At the SCAN+rVV10 level, ScInGa2N4 (scandium indium gallium nitride) in R-3m shows a theoretical band gap of 1.81 eV. At the PBEsol+D3(BJ) level, Al2Se5 in I4/m shows a theoretical band gap of 1.55 eV.